Relaxed structures from a DFT study of an In vacancy near the interface of pseudomorphic In0.5Ga0.5As on InP(001)

They can include metastable forms and reference structures, such as a clean host or a free molecule. Learned potentials proposed many of the starting structures, and made any amorphous part.

A periodic cell (As56Ga24In71P40, charge -1), relaxed in r2SCAN:
191
Lattice="11.8138 0 0 0 11.8138 0 0 0 35.5036" pbc="T T T"
As 4.401 1.54 0.719
As 10.309 1.541 0.739
As 1.561 4.308 0.721
As 7.467 4.306 0.735
As 4.402 7.447 0.739
As 10.314 7.441 0.717
As 1.562 10.215 0.735
As 7.467 10.214 0.72
Ga 2.978 2.928 2.202
Ga 8.885 2.929 2.215
In 0.027 5.878 2.171
In 5.934 5.879 2.179
Ga 2.978 8.836 2.215
Ga 8.887 8.833 2.198
In 0.025 11.785 2.179
In 5.931 11.787 2.168
As 1.618 1.446 3.663
As 7.52 1.443 3.664
As 4.317 4.43 3.663
As 10.228 4.434 3.667
As 1.614 7.35 3.665
As 7.527 7.354 3.662
As 4.321 10.342 3.666
As 10.224 10.335 3.663
In 0.013 2.941 5.125
In 5.917 2.941 5.125
In 0.01 8.847 5.125
In 5.921 8.848 5.123
Ga 8.87 11.802 5.149
Ga 2.964 5.896 5.15
Ga 8.873 5.899 5.15
Ga 2.965 11.806 5.15
As 4.318 1.478 6.612
As 10.225 1.476 6.609
As 1.588 4.43 6.61
As 7.494 4.433 6.608
As 4.319 7.384 6.609
As 10.224 7.385 6.614
As 1.587 10.338 6.608
As 7.495 10.337 6.61
In 5.904 0.003 8.096
In 11.81 0.002 8.097
Ga 2.95 2.959 8.079
Ga 8.857 2.961 8.075
In 5.904 5.911 8.098
In 11.811 5.909 8.097
Ga 2.949 8.866 8.075
Ga 8.856 8.867 8.081
As 1.581 1.502 9.556
As 7.487 1.504 9.553
As 4.296 4.438 9.558
As 10.203 4.438 9.557
As 1.581 7.409 9.554
As 7.487 7.41 9.559
As 4.295 10.344 9.556
As 10.202 10.346 9.56
Ga 2.935 0.021 11.024
Ga 8.838 0.025 11.025
In 5.89 2.971 11.046
In 11.797 2.973 11.047
Ga 2.934 5.928 11.024
Ga 8.843 5.929 11.026
In 5.888 8.883 11.049
In 11.795 8.877 11.046
As 4.29 1.49 12.504
As 10.194 1.493 12.504
As 1.56 4.48 12.504
As 7.467 4.479 12.502
As 4.287 7.397 12.502
As 10.195 7.398 12.508
As 1.56 10.384 12.5
As 7.459 10.397 12.505
Ga 8.822 8.904 13.949
In 5.869 0.041 14.032
In 11.779 0.031 14.012
Ga 2.923 2.989 13.952
Ga 8.828 2.992 13.956
In 5.877 5.943 14.014
In 11.782 5.939 14.023
Ga 2.92 8.895 13.952
As 1.557 1.553 15.441
As 4.268 4.441 15.447
As 7.461 7.472 15.443
As 10.165 10.352 15.447
As 7.466 1.567 15.458
As 10.166 4.444 15.458
As 1.558 7.465 15.453
As 4.254 10.344 15.454
Ga 2.886 0.038 16.896
Ga 8.811 0.05 16.898
Ga 2.918 5.957 16.887
Ga 8.81 5.973 16.893
In 5.877 3.028 16.986
In 11.767 2.988 16.964
In 5.86 8.912 16.976
In 11.759 8.91 16.97
As 4.327 1.414 18.351
As 10.207 1.44 18.392
As 1.487 4.59 18.364
As 7.393 4.646 18.406
As 4.302 7.346 18.394
As 10.2 7.357 18.4
As 1.443 10.505 18.402
As 7.413 10.479 18.385
In 2.914 2.997 19.899
In 5.86 0.051 19.992
In 8.801 3.045 19.957
In 11.755 5.965 19.986
In 2.867 8.921 19.956
In 8.801 8.927 20.021
In 11.67 0.025 20.056
In 5.883 6.06 20.061
P 7.358 1.548 21.404
P 1.407 1.556 21.385
P 4.384 4.475 21.387
P 4.401 10.328 21.409
P 10.288 4.513 21.482
P 1.365 7.463 21.477
P 7.273 7.6 21.596
P 10.16 10.426 21.59
In 2.924 0.055 22.807
In 5.852 2.989 22.851
In 11.794 3.006 22.918
In 2.898 5.929 22.874
In 8.771 6.019 22.943
In 11.705 8.952 22.979
In 8.567 0.048 23.21
In 5.849 9.143 23.25
P 4.483 1.41 24.294
P 1.532 10.326 24.349
P 10.381 1.491 24.35
P 1.495 4.427 24.374
P 7.409 4.39 24.352
P 4.399 7.326 24.351
P 10.245 7.468 24.6
In 6.275 11.427 25.063
In 3.021 2.882 25.784
In 8.878 2.88 25.847
In 5.971 5.922 25.765
In 3.024 8.844 25.849
P 8.909 8.808 25.843
In 11.8 11.748 25.764
In 0.036 5.87 25.889
P 7.338 1.249 27.066
P 4.646 10.382 27.079
P 7.66 7.442 27.173
P 10.28 10.056 27.17
P 1.518 1.376 27.263
P 4.53 4.384 27.26
P 10.387 4.35 27.309
P 1.555 7.332 27.31
In 5.998 2.791 28.631
In 5.998 8.888 28.619
In 3.104 11.719 28.642
In 8.831 11.717 28.617
In 0.07 2.862 28.744
In 3.044 5.832 28.745
In 8.959 5.857 28.759
In 0.046 8.757 28.758
P 10.357 1.355 30.138
P 7.429 4.337 30.145
P 4.551 7.361 30.14
P 4.482 1.425 30.189
P 1.54 4.362 30.215
P 1.558 10.285 30.15
P 7.443 10.273 30.213
P 10.385 7.334 30.272
In 8.912 2.873 31.642
In 5.972 5.839 31.624
In 3.031 8.805 31.643
In 0.06 11.747 31.626
In 3.016 2.89 31.692
In 0.067 5.837 31.691
In 8.899 8.819 31.728
In 5.954 11.765 31.654
P 10.375 4.376 33.149
P 1.544 7.326 33.15
P 1.508 1.401 33.15
P 7.426 1.413 33.154
P 4.487 4.413 33.151
P 7.412 7.3 33.164
P 4.475 10.309 33.153
P 10.4 10.323 33.167
In 0.039 2.898 34.615
In 5.953 2.914 34.61
In 0.055 8.815 34.611
In 5.94 8.81 34.614
In 8.903 5.849 34.662
In 3.006 5.866 34.667
In 2.99 11.765 34.66
In 8.906 11.779 34.668

A periodic cell (As56Ga24In71P40, charge -1), relaxed in r2SCAN:
191
Lattice="11.8138 0 0 0 11.8138 0 0 0 35.5036" pbc="T T T"
As 4.407 1.581 0.739
As 10.309 1.58 0.734
As 1.563 4.346 0.729
As 7.471 4.345 0.744
As 4.399 7.485 0.739
As 10.307 7.479 0.747
As 1.561 10.249 0.74
As 7.474 10.266 0.73
In 0.019 0.003 2.176
In 5.929 0.002 2.18
Ga 2.974 2.959 2.211
Ga 8.882 2.953 2.217
In 0.025 5.904 2.181
In 5.927 5.91 2.179
Ga 2.973 8.862 2.217
Ga 8.881 8.87 2.212
As 1.618 1.464 3.666
As 7.525 1.462 3.671
As 10.23 4.449 3.671
As 4.32 4.452 3.67
As 1.617 7.369 3.671
As 7.524 7.374 3.666
As 4.321 10.358 3.669
As 10.228 10.361 3.671
In 0.009 2.948 5.128
In 5.914 2.951 5.125
Ga 8.869 5.908 5.149
In 0.007 8.858 5.126
In 5.914 8.857 5.127
Ga 2.961 0 5.15
Ga 8.869 0 5.154
Ga 2.962 5.906 5.154
As 4.321 1.477 6.61
As 10.229 1.476 6.614
As 1.591 4.429 6.611
As 7.498 4.431 6.608
As 4.321 7.384 6.614
As 10.228 7.384 6.611
As 1.591 10.337 6.609
As 7.498 10.336 6.611
Ga 2.949 2.948 8.075
Ga 8.855 2.95 8.075
In 5.903 5.899 8.095
In 11.808 5.9 8.093
Ga 2.947 8.857 8.077
Ga 8.855 8.855 8.076
In 5.901 11.807 8.093
In 11.809 11.804 8.096
As 1.587 1.48 9.553
As 7.492 1.481 9.552
As 4.301 4.416 9.554
As 10.207 4.418 9.554
As 1.583 7.388 9.554
As 7.494 7.387 9.553
As 4.3 10.325 9.554
As 10.207 10.322 9.556
In 5.888 2.94 11.041
In 11.797 2.942 11.038
Ga 2.936 5.897 11.017
Ga 8.843 5.898 11.021
In 5.889 8.849 11.037
In 11.792 8.846 11.045
Ga 2.936 11.806 11.02
Ga 8.841 11.804 11.017
As 10.203 1.45 12.492
As 4.295 1.45 12.502
As 1.567 4.438 12.495
As 7.473 4.437 12.495
As 4.296 7.357 12.493
As 10.197 7.355 12.505
As 1.565 10.346 12.495
As 7.47 10.347 12.495
Ga 2.922 2.942 13.947
Ga 8.833 2.937 13.939
Ga 2.923 8.845 13.938
Ga 8.82 8.848 13.947
In 5.878 5.892 14.004
In 11.785 5.887 14.01
In 5.876 11.795 14.012
In 11.783 11.8 14.005
As 1.562 1.5 15.441
As 7.479 1.495 15.436
As 4.271 4.389 15.439
As 10.179 4.375 15.438
As 1.569 7.405 15.434
As 7.46 7.409 15.445
As 4.266 10.285 15.439
As 10.177 10.29 15.434
In 5.874 2.941 16.945
Ga 2.913 5.895 16.884
Ga 8.824 5.894 16.869
In 11.773 8.843 16.949
Ga 2.905 11.792 16.877
Ga 8.818 11.789 16.881
In 11.766 2.928 16.969
In 5.837 8.831 16.976
As 4.323 1.358 18.344
As 10.228 1.338 18.383
As 1.492 4.525 18.369
As 7.408 4.529 18.355
As 4.269 7.278 18.414
As 10.24 7.258 18.36
As 1.49 10.415 18.375
As 7.413 10.396 18.361
In 2.905 2.929 19.913
In 8.814 2.945 19.926
In 8.815 8.809 19.944
In 5.867 5.905 19.984
In 11.784 5.91 20.009
In 2.818 8.831 20.021
In 5.85 11.774 19.955
In 11.752 11.753 20.02
P 1.43 1.469 21.411
P 7.324 1.47 21.372
P 4.37 4.403 21.401
P 10.32 4.386 21.426
P 7.33 7.382 21.449
P 4.385 10.285 21.416
P 10.254 10.268 21.469
P 1.286 7.428 21.584
In 5.813 2.877 22.856
In 11.792 2.923 22.932
In 8.784 5.817 22.897
In 2.939 5.938 22.893
In 2.882 11.757 22.883
In 8.726 11.768 22.92
In 5.946 8.961 22.969
In 11.507 8.838 23.199
P 10.347 1.39 24.334
P 7.35 4.272 24.296
P 4.377 1.415 24.356
P 1.479 4.435 24.351
P 4.492 7.36 24.35
P 1.427 10.289 24.408
P 7.53 10.202 24.473
P 9.918 7.202 24.762
In 6.017 11.767 25.706
In 8.887 2.873 25.79
In 3.043 3.024 25.825
In 6.232 6.036 25.757
In 2.947 8.77 25.804
In 11.787 5.817 25.873
In 11.789 11.773 25.928
P 8.295 7.616 26.404
P 10.244 10.186 27.123
P 4.598 4.553 27.218
P 4.445 10.341 27.208
P 7.39 1.442 27.284
P 1.561 1.495 27.268
P 10.405 4.267 27.315
P 1.448 7.362 27.304
In 8.961 6.037 28.434
In 8.989 11.762 28.619
In 3.002 0.024 28.747
In 5.975 3.004 28.716
In 2.998 5.898 28.688
In 11.786 8.969 28.692
In 0.089 2.883 28.804
In 5.713 9.143 28.978
P 7.497 4.552 30.082
P 10.354 1.448 30.229
P 4.495 1.516 30.208
P 1.552 4.429 30.225
P 4.452 7.369 30.233
P 10.365 7.395 30.159
P 1.535 10.339 30.219
P 7.492 10.366 30.232
In 8.907 3.03 31.62
In 0.026 5.928 31.624
In 6.004 5.897 31.647
In 5.966 0.045 31.684
In 3.008 2.955 31.718
In 8.918 8.813 31.703
In 2.973 8.881 31.735
In 0.04 11.808 31.678
P 7.447 1.516 33.145
P 1.509 1.46 33.179
P 4.499 4.469 33.161
P 10.386 4.473 33.157
P 1.497 7.358 33.171
P 7.413 7.364 33.189
P 10.376 10.348 33.173
P 4.488 10.38 33.174
In 0.028 2.964 34.615
In 5.948 2.962 34.625
In 0.03 8.858 34.633
In 5.941 8.87 34.634
In 2.988 0.007 34.682
In 8.899 0.019 34.653
In 2.996 5.91 34.666
In 8.902 5.904 34.678

A periodic cell (As56Ga24In71P40, charge -1), relaxed in r2SCAN:
191
Lattice="11.8138 0 0 0 11.8138 0 0 0 35.5036" pbc="T T T"
As 4.371 1.606 0.74
As 10.275 1.617 0.723
As 1.529 4.385 0.733
As 7.434 4.368 0.747
As 4.361 7.513 0.736
As 10.28 7.518 0.73
As 1.51 10.271 0.747
As 7.429 10.282 0.717
In 5.901 0.026 2.171
In 11.793 0.037 2.17
Ga 2.944 2.987 2.206
Ga 8.852 2.977 2.211
In 5.892 5.938 2.172
In 11.803 5.943 2.172
Ga 2.94 8.889 2.212
Ga 8.85 8.896 2.197
As 1.595 1.483 3.663
As 7.504 1.478 3.67
As 4.298 4.473 3.67
As 10.207 4.471 3.666
As 1.594 7.389 3.673
As 7.504 7.391 3.66
As 4.3 10.378 3.666
As 10.199 10.382 3.667
Ga 2.945 0.018 5.144
In 5.898 2.97 5.118
In 11.805 2.97 5.118
Ga 8.851 5.925 5.143
In 5.898 8.876 5.117
In 11.801 8.881 5.117
Ga 8.85 0.015 5.151
Ga 2.943 5.923 5.15
As 4.314 1.488 6.609
As 10.222 1.488 6.61
As 1.583 4.437 6.611
As 7.491 4.438 6.607
As 4.315 7.395 6.609
As 10.22 7.396 6.607
As 1.583 10.347 6.608
As 7.489 10.343 6.611
In 5.899 0.003 8.087
In 11.806 0.004 8.088
Ga 2.946 2.956 8.07
Ga 8.854 2.957 8.071
In 5.899 5.909 8.086
In 11.804 5.911 8.086
Ga 2.946 8.864 8.07
Ga 8.852 8.862 8.071
As 1.594 1.48 9.553
As 7.501 1.478 9.553
As 4.308 4.418 9.552
As 10.215 4.419 9.553
As 1.592 7.386 9.552
As 7.5 7.386 9.552
As 4.309 10.325 9.553
As 10.215 10.325 9.551
In 5.9 2.942 11.032
In 11.809 2.943 11.034
Ga 2.947 5.895 11.014
Ga 8.854 5.896 11.014
In 5.902 8.849 11.034
In 11.806 8.849 11.034
Ga 2.95 11.804 11.014
Ga 8.856 11.801 11.016
As 4.317 1.442 12.497
As 10.227 1.44 12.495
As 1.588 4.428 12.499
As 7.494 4.428 12.493
As 4.317 7.348 12.495
As 10.221 7.35 12.497
As 1.589 10.335 12.491
As 7.497 10.331 12.498
Ga 2.951 2.928 13.943
Ga 8.857 2.928 13.934
Ga 2.949 8.837 13.935
Ga 8.856 8.833 13.948
In 5.901 5.88 14
In 11.807 5.883 14.001
In 0.003 11.789 14.001
In 5.904 11.787 14.001
As 1.605 1.477 15.445
As 7.513 1.478 15.433
As 4.307 4.366 15.442
As 10.21 4.363 15.434
As 1.599 7.39 15.433
As 7.503 7.378 15.446
As 4.304 10.272 15.434
As 10.225 10.27 15.439
In 5.907 2.91 16.949
Ga 2.944 5.874 16.87
Ga 8.854 5.856 16.88
Ga 2.959 11.774 16.882
Ga 8.873 11.782 16.867
In 11.807 2.917 16.951
In 0.004 8.821 16.962
In 5.891 8.818 16.952
As 7.465 10.39 18.339
As 4.377 1.327 18.377
As 10.273 1.34 18.378
As 1.54 4.492 18.365
As 7.461 4.46 18.384
As 4.338 7.245 18.377
As 10.275 7.223 18.365
As 1.553 10.396 18.383
In 2.946 2.906 19.929
In 8.86 8.807 19.915
In 8.866 2.887 19.99
In 5.886 5.84 19.958
In 11.797 5.834 19.997
In 2.936 8.812 19.982
In 0.013 11.782 19.993
In 5.946 11.756 19.971
P 1.48 1.466 21.448
P 4.434 4.346 21.431
P 7.372 7.333 21.391
P 4.497 10.256 21.425
P 10.337 10.265 21.409
P 7.408 1.384 21.491
P 10.357 4.339 21.494
P 1.405 7.358 21.462
In 5.909 2.877 22.932
In 2.917 5.841 22.882
In 8.813 5.844 22.899
In 5.918 8.749 22.932
In 3.003 11.769 22.871
In 11.8 2.837 23.034
In 11.768 8.858 22.982
In 8.932 11.716 22.989
P 1.536 10.309 24.309
P 4.474 1.393 24.406
P 7.414 4.325 24.387
P 1.43 4.443 24.406
P 4.403 7.302 24.358
P 10.421 1.274 24.526
P 10.102 7.458 24.467
P 7.504 10.081 24.484
In 5.941 5.869 25.793
In 2.912 8.8 25.825
P 8.873 8.837 25.812
In 8.901 2.83 25.879
In 2.976 2.953 25.858
In 11.787 5.985 25.914
In 5.994 11.742 25.921
In 0.016 11.424 26.099
P 7.503 7.514 27.051
P 1.473 1.479 27.262
P 10.327 4.423 27.294
P 4.464 4.46 27.313
P 4.388 10.33 27.284
P 7.53 1.313 27.408
P 1.302 7.577 27.37
In 11.384 9.599 28.429
In 5.988 2.929 28.745
In 2.874 6 28.702
In 8.943 6.037 28.717
In 5.957 8.926 28.703
In 2.949 0.068 28.78
In 0.02 2.948 28.763
In 9.11 11.482 28.854
P 4.439 7.431 30.149
P 10.399 7.614 30.078
P 4.439 1.549 30.238
P 10.315 1.528 30.243
P 1.467 4.483 30.213
P 7.412 4.528 30.156
P 1.409 10.399 30.16
P 7.318 10.346 30.306
In 5.894 5.952 31.643
In 11.769 6.034 31.577
In 2.912 8.918 31.617
In 5.861 0.045 31.717
In 0.018 0.078 31.684
In 2.943 3.023 31.709
In 8.867 3.042 31.684
In 8.851 8.854 31.693
P 10.346 4.553 33.147
P 1.465 7.413 33.13
P 1.477 1.524 33.199
P 7.38 1.52 33.158
P 4.439 4.506 33.173
P 7.359 7.383 33.181
P 4.371 10.388 33.175
P 10.333 10.4 33.153
In 5.904 2.994 34.623
In 11.796 3.031 34.607
In 5.879 8.9 34.605
In 11.807 8.906 34.596
In 2.927 0.039 34.695
In 8.859 0.043 34.653
In 8.846 5.945 34.682
In 2.935 5.962 34.654

A periodic cell (As56Ga24In71P40, charge -1), relaxed in r2SCAN:
191
Lattice="11.8138 0 0 0 11.8138 0 0 0 35.5036" pbc="T T T"
As 10.279 1.572 0.748
As 7.44 4.336 0.748
As 4.372 7.479 0.748
As 10.28 7.478 0.746
As 1.533 10.242 0.748
As 7.439 10.243 0.746
As 4.374 1.57 0.75
As 1.532 4.337 0.75
In 0 0.001 2.18
In 5.908 -0.001 2.182
Ga 2.953 2.954 2.221
Ga 8.86 2.954 2.221
In 5.906 5.907 2.18
In 11.812 5.909 2.182
Ga 2.953 8.861 2.221
Ga 8.86 8.861 2.218
As 1.601 1.458 3.675
As 7.509 1.458 3.675
As 4.305 4.45 3.675
As 10.211 4.45 3.675
As 1.601 7.365 3.675
As 7.508 7.365 3.674
As 4.305 10.356 3.675
As 10.212 10.357 3.674
In 0 2.954 5.123
In 5.907 2.954 5.123
In 0 8.862 5.123
In 5.907 8.861 5.123
Ga 2.954 0 5.153
Ga 8.861 0 5.153
Ga 2.953 5.908 5.153
Ga 8.86 5.908 5.152
As 4.319 1.479 6.611
As 10.226 1.479 6.611
As 1.588 4.429 6.611
As 7.495 4.429 6.611
As 4.319 7.386 6.611
As 10.225 7.386 6.611
As 1.588 10.336 6.612
As 7.495 10.336 6.611
In 0 0.001 8.087
In 5.907 0.001 8.086
Ga 2.954 2.954 8.071
Ga 8.86 2.954 8.071
In 0 5.908 8.086
In 5.907 5.908 8.087
Ga 2.954 8.861 8.071
Ga 8.861 8.861 8.071
As 1.596 1.485 9.549
As 7.503 1.485 9.549
As 4.311 4.424 9.548
As 10.218 4.424 9.549
As 1.596 7.392 9.549
As 7.503 7.392 9.549
As 4.311 10.331 9.549
As 10.218 10.331 9.549
Ga 2.953 0.001 11.009
Ga 8.86 0.001 11.01
In 0 2.954 11.027
In 5.907 2.955 11.027
Ga 2.954 5.908 11.009
Ga 8.861 5.908 11.01
In 0 8.861 11.028
In 5.907 8.861 11.028
As 4.319 1.461 12.486
As 10.226 1.461 12.486
As 1.588 4.448 12.486
As 7.495 4.448 12.486
As 4.319 7.368 12.486
As 10.225 7.369 12.487
As 1.588 10.354 12.486
As 7.496 10.354 12.487
Ga 2.953 2.954 13.927
Ga 8.86 2.954 13.928
Ga 2.953 8.861 13.928
Ga 8.86 8.861 13.931
In -0.001 0 13.993
In 5.907 0.001 13.991
In 0 5.908 13.991
In 5.908 5.909 13.992
As 1.602 1.512 15.422
As 7.509 1.51 15.422
As 4.305 4.397 15.422
As 10.211 4.398 15.422
As 1.601 7.419 15.423
As 7.508 7.418 15.426
As 4.306 10.303 15.422
As 10.212 10.304 15.426
Ga 2.953 -0.001 16.86
Ga 8.859 0.001 16.866
In 5.909 2.955 16.935
In 11.811 2.953 16.935
Ga 2.953 5.909 16.861
Ga 8.862 5.907 16.866
In 0.002 8.861 16.942
In 5.905 8.861 16.942
As 4.365 1.377 18.347
As 1.541 4.532 18.347
As 10.274 1.377 18.35
As 7.446 4.532 18.351
As 4.362 7.279 18.352
As 10.272 7.283 18.353
As 1.545 10.443 18.352
As 7.448 10.439 18.353
In 2.953 2.954 19.925
In 8.859 2.953 19.932
In 2.953 8.861 19.934
In 8.859 8.861 19.939
In 5.904 0.002 19.982
In 0.001 5.906 19.982
In 5.908 5.91 19.981
In 11.811 11.812 19.98
P 1.472 1.502 21.415
P 7.374 1.5 21.419
P 4.433 4.405 21.415
P 10.345 4.407 21.418
P 1.464 7.409 21.422
P 7.372 7.404 21.415
P 4.442 10.312 21.422
P 10.347 10.318 21.415
In 11.803 2.945 22.941
In 5.916 2.962 22.941
In 2.961 5.92 22.901
In 8.892 5.95 22.927
In 2.944 11.8 22.901
In 8.827 11.77 22.927
In 11.762 8.829 22.972
In 5.957 8.891 22.973
P 10.336 1.448 24.366
P 4.44 1.451 24.368
P 1.464 4.455 24.368
P 7.382 4.46 24.366
P 4.448 7.371 24.368
P 10.228 7.47 24.436
P 1.457 10.35 24.368
P 7.49 10.251 24.436
In 8.859 2.953 25.825
In 11.746 5.971 25.837
In 2.952 8.86 25.825
In 5.972 11.75 25.838
In 2.952 2.953 25.857
In 5.998 5.997 25.931
In 11.72 11.724 25.931
P 7.582 7.582 27.087
P 10.135 10.14 27.088
P 1.459 1.462 27.285
P 7.4 1.461 27.305
P 4.445 4.446 27.284
P 10.318 4.446 27.305
P 1.456 7.403 27.303
P 4.448 10.318 27.304
In 8.767 6.005 28.683
In 6.007 8.771 28.681
In 11.711 8.95 28.681
In 8.951 11.716 28.684
In 5.915 2.953 28.764
In 11.803 2.954 28.764
In 2.952 5.917 28.764
In 2.952 11.803 28.764
P 4.425 1.482 30.236
P 10.319 1.468 30.221
P 1.479 4.426 30.236
P 7.399 4.44 30.221
P 4.442 7.404 30.218
P 10.323 7.397 30.205
P 1.462 10.317 30.218
P 7.394 10.324 30.205
In 0.002 0.003 31.674
In 2.952 2.954 31.727
In 8.859 2.954 31.704
In 5.903 5.905 31.674
In 11.796 5.924 31.667
In 2.952 8.861 31.702
In 8.859 8.861 31.7
In 5.922 11.798 31.667
P 1.469 1.453 33.192
P 7.377 1.453 33.181
P 4.436 4.455 33.192
P 10.341 4.455 33.181
P 1.469 7.361 33.18
P 7.376 7.361 33.184
P 4.435 10.36 33.18
P 10.342 10.36 33.184
In 5.908 2.95 34.634
In 11.81 2.958 34.633
In -0.001 8.862 34.629
In 5.906 8.859 34.629
In 8.861 0 34.681
In 2.948 5.91 34.685
In 8.857 5.908 34.681
In 2.956 11.812 34.686

A periodic cell (As56Ga24In71P40, net moment 1 μB), relaxed in r2SCAN:
191
Lattice="11.8138 0 0 0 11.8138 0 0 0 35.5036" pbc="T T T"
As 4.344 1.603 0.719
As 10.252 1.605 0.735
As 1.505 4.371 0.721
As 7.409 4.372 0.739
As 4.343 7.51 0.735
As 10.251 7.512 0.719
As 1.501 10.278 0.739
As 7.404 10.286 0.718
In 5.876 0.034 2.175
In 11.783 0.032 2.183
Ga 2.927 2.982 2.205
Ga 8.833 2.982 2.217
In 5.879 5.941 2.183
In 11.786 5.939 2.17
Ga 2.926 8.888 2.217
Ga 8.83 8.892 2.2
As 1.588 1.48 3.664
As 7.491 1.477 3.666
As 4.287 4.463 3.663
As 10.198 4.468 3.663
As 1.584 7.383 3.665
As 7.495 7.39 3.663
As 4.29 10.373 3.665
As 10.191 10.37 3.662
In 5.893 2.971 5.126
In 11.802 2.97 5.125
Ga 8.849 5.922 5.149
In 5.895 8.878 5.126
In 11.798 8.876 5.124
Ga 2.941 0.014 5.151
Ga 8.846 0.011 5.151
Ga 2.94 5.918 5.15
As 4.317 1.48 6.61
As 10.224 1.478 6.608
As 1.587 4.432 6.612
As 7.494 4.434 6.61
As 4.318 7.386 6.608
As 10.224 7.387 6.61
As 1.586 10.34 6.61
As 7.494 10.339 6.614
In 0 -0.001 8.096
In 5.907 0.001 8.095
Ga 2.955 2.95 8.078
Ga 8.862 2.95 8.075
In 0.001 5.907 8.094
In 5.909 5.908 8.096
Ga 2.955 8.857 8.075
Ga 8.862 8.856 8.079
As 1.609 1.471 9.558
As 7.515 1.471 9.558
As 4.324 4.408 9.556
As 10.232 4.407 9.554
As 1.609 7.377 9.557
As 7.518 7.377 9.561
As 4.324 10.315 9.555
As 10.231 10.312 9.559
In 0.015 2.938 11.042
In 5.921 2.936 11.043
Ga 2.97 5.887 11.021
Ga 8.88 5.885 11.024
In 0.015 8.839 11.045
In 5.923 8.847 11.042
Ga 2.97 11.794 11.022
Ga 8.875 11.793 11.023
As 4.345 1.43 12.506
As 10.251 1.431 12.5
As 1.616 4.417 12.505
As 7.524 4.415 12.504
As 4.345 7.339 12.499
As 10.257 7.329 12.51
As 1.616 10.323 12.502
As 7.523 10.324 12.509
Ga 2.981 2.919 13.95
Ga 8.89 2.916 13.949
Ga 2.985 8.826 13.946
Ga 8.893 8.821 13.949
In 0.035 5.866 14.025
In 5.939 5.878 14.004
In 0.027 11.779 14.006
In 5.936 11.783 14.017
As 1.636 1.462 15.448
As 4.349 4.357 15.442
As 7.549 7.368 15.449
As 10.256 10.256 15.446
As 7.552 1.465 15.457
As 10.253 4.338 15.457
As 1.652 7.373 15.453
As 4.343 10.257 15.451
Ga 3.017 5.865 16.89
Ga 8.907 5.854 16.886
Ga 2.987 11.762 16.885
Ga 8.905 11.756 16.889
In 0.028 2.873 16.977
In 5.951 2.918 16.957
In 0.047 8.811 16.961
In 5.951 8.811 16.962
As 1.586 4.478 18.349
As 4.417 1.318 18.365
As 10.323 1.266 18.417
As 7.512 4.466 18.392
As 4.448 7.222 18.407
As 10.307 7.241 18.374
As 1.599 10.372 18.396
As 7.503 10.375 18.392
In 2.994 2.899 19.904
In 8.906 2.864 19.959
In 0.051 5.851 19.959
In 6.033 5.874 20.035
In 3.032 8.809 19.961
In 8.909 8.802 19.976
In 5.956 11.761 19.988
In 0.024 11.661 20.057
P 1.519 1.423 21.398
P 4.505 4.345 21.392
P 10.39 4.354 21.403
P 1.51 7.358 21.41
P 7.434 1.391 21.489
P 4.535 10.258 21.484
P 7.536 7.326 21.553
P 10.418 10.117 21.579
In 3 5.84 22.818
In 0.061 2.905 22.867
In 5.949 2.915 22.921
In 2.984 11.764 22.883
In 6.011 8.781 22.986
In 8.939 11.696 22.951
In 9.139 5.892 23.081
In 0.012 8.539 23.161
P 1.454 4.468 24.304
P 7.394 4.461 24.343
P 1.454 10.329 24.345
P 4.421 1.467 24.361
P 10.316 1.502 24.354
P 4.385 7.389 24.352
P 7.473 10.252 24.608
In 11.556 6.227 25.221
In 2.915 2.997 25.794
In 8.848 3.013 25.836
In 5.941 5.985 25.772
In 2.905 8.881 25.843
In 11.74 11.777 25.774
In 5.874 0.039 25.892
P 8.806 8.916 25.857
P 10.366 4.652 27.074
P 1.289 7.369 27.108
P 1.381 1.506 27.248
P 7.439 7.675 27.181
P 10.051 10.281 27.183
P 7.334 1.567 27.303
P 4.407 4.526 27.251
P 4.35 10.397 27.308
In 11.743 3.106 28.629
In 2.825 5.982 28.65
In 8.882 6.021 28.633
In 11.708 8.848 28.641
In 2.863 0.076 28.757
In 8.756 0.061 28.768
In 5.842 3.048 28.755
In 5.854 8.973 28.768
P 10.294 1.581 30.136
P 7.368 4.555 30.139
P 4.346 7.439 30.148
P 1.356 10.362 30.143
P 4.367 1.549 30.214
P 1.426 4.483 30.183
P 10.278 7.45 30.22
P 7.332 10.395 30.27
In 11.747 0.075 31.628
In 5.848 5.979 31.631
In 5.838 0.075 31.7
In 2.892 3.019 31.701
In 8.812 3.039 31.651
In 11.769 5.957 31.663
In 2.875 8.916 31.654
In 8.816 8.911 31.736
P 1.418 1.499 33.15
P 7.345 1.537 33.147
P 4.398 4.512 33.148
P 4.36 10.399 33.149
P 10.296 4.498 33.155
P 1.431 7.414 33.155
P 7.318 7.405 33.166
P 10.306 10.43 33.161
In 5.866 3.014 34.619
In 11.767 2.997 34.618
In 5.848 8.911 34.618
In 11.777 8.917 34.617
In 2.897 0.044 34.672
In 8.815 0.064 34.668
In 8.812 5.947 34.671
In 2.916 5.958 34.668
